Computed values

formula	space group	system	functional	remark	result
α-cesium perrhenate(001) surface	-	film 11.0 angstroms in thickness	HSE06@PBE	-	electron affinity 2.67 eV
niobium monoboride	-	(001)-oriented film, thickness ≈ 8 Å	PBEsol	-	workfunction 3.54 eV
magnesium oxide(110) surface	Fm-3m	film 16.5 angstroms in thickness	PBE	-	average nearest-neighbor distance 2.085 Å; film thickness (nucleus to nucleus) 14.95 Å; shortest interatomic distance 2.019 Å
SnSi7	P-43m	gallium substituting for silicon (Ga_{Si}) (next to 4 Si), substituted fraction x = 1/28	PBEsol	doubtful	substitutional energy 0.28 eV
monoclinic aluminum niobate(100) surface	-	film 5.8 angstroms in thickness	PBE	-	γ_surf 0.55 J/m2
YNbN2S	P-6m2	-	PET-OMat-S (machine-learned potential)	-	lowest zone-center optical phonon frequency (negative if imaginary) 61.28 cm⁻¹
CrMoN2	P6_3/mmc	titanium substituting for molybdenum (Ti_{Mo}), with 25% titanium	PBEsol	-	cell parameter a 2.739 Å; c-axis length 10.79 Å; avg. dopant–NN distance (6 neighbors) 2.120 Å; volumetric strain based on volume per atom -0.698 %
Ti2SiGe	Pmmm	neutral Si vacancy, 32-atom cell, from the pure elements	PBEsol	-	defect formation enthalpy ΔH_f 2.10 eV
ZrTiSeSO4	-	2D sheet	PBEsol	doubtful: the cell and its end members may not have kept one structure	mixing enthalpy ΔH_mix with respect to ZrTiSeS5 and ZrTiSeO5 in the same 2D structure -117.6 meV atom⁻¹
NbMnGe4	-	(100)-oriented film, thickness ≈ 8 Å, indexed as {001} in the underlying tetragonal cell, Si substituted for the outermost Ge	PBE	-	workfunction 4.54 eV
Re2RuPtSi2	Pmn2_1	neutral interstitial hydrogen (H_{i}), 24-atom host supercell	PBEsol	-	N(E) within ~0.4 eV of E_F 0.549 states/eV per atom
RuAl2Co	Fm-3m	-	PBEsol	-	cell parameter a 5.813 Å; volumetric mass density 7.236 g/cm³; average nearest-neighbor distance 2.517 Å; shortest interatomic distance 2.517 Å
Hf2Zr2C3	R3m	-	PBE	-	N(E) within ~0.4 eV of E_F 0.363 states/eV per atom
VMoN2	P63/mmc	neutral Mo vacancy, 32-atom cell	r2SCAN	-	N(E) within ~0.4 eV of E_F 0.483 states/eV per atom
Au	Fm-3m	-	LDA	-	N(E) within ~0.2 eV of E_F 0.280 states/eV per atom; average band velocity magnitude at E_F 13.45 10⁵ m/s
CrCS	Pmn2_1	-	WC	-	N(E) within ~0.4 eV of E_F 0.624 states/eV per atom
TaVO5(010) surface	P2_1/m	film 7.4 angstroms in thickness	PBEsol	-	electron affinity 4.92 eV
PtCoO2 delafossite	-	copper substituting for cobalt (Cu_{Co}), with 25% copper	PBEsol	-	N(E) within ~0.4 eV of E_F 0.477 states/eV per atom; DOS spin polarization near E_F -16.69 %; total spin moment m_s of the cell 1.792 μB; maximum site-projected spin moment 0.647 μB
CsCl-type ruthenium aluminide	-	-	PBEsol	-	N(E) within ~0.2 eV of E_F 0.779 states/eV per atom; average band velocity magnitude at E_F 5.667 10⁵ m/s
barium iron niobate	P4/mmm	nitrogen substituting for oxygen (N_{O}) (next to 2 Nb), with 8.33% nitrogen	PBEsol	-	cell parameter a 4.030 Å; c-axis length 7.964 Å; avg. dopant–NN distance (2 neighbors) 1.958 Å; volumetric strain based on volume per atom -1.808 %
MnGa	-	(101)-oriented film, ≈9-Å-thick layer, film plane {111} in the underlying cubic frame, outermost Ga exchanged for Sn	PBE	-	N(E) within ~0.2 eV of E_F 0.626 states/eV per atom; DOS spin polarization near E_F -15.53 %; maximum site-projected spin moment 2.610 μB
spinel Y2CdSe4	Fd-3m	-	PBE0@PBE	-	calculated band-gap energy 2.17 eV
In2PSb	P-4m2	silicon substituting for antimony (Si_{Sb}), substituted fraction x = 1/8	PBEsol	-	substitutional energy 0.89 eV
Si3Ge5	P-43m	bismuth substituting for germanium (Bi_{Ge}) (next to 4 Ge), substituted fraction x = 1/20	PET-MAD-S 1.6 (machine-learned potential)	-	substitutional energy 1.31 eV